First-principles data

1. interstitial H in amorphous In-Sc oxide (In:Sc = 5:1), mean over sites: HSE06 (relaxed in HSE06) (remark: a learned potential made the glass; not checked against measurements; some of its traps are shallow in r2SCAN, and may ionise in a larger cell) energy of a hydroxyl with two nearby trapped electrons relative to the hydride in charge state -1 -0.42 eV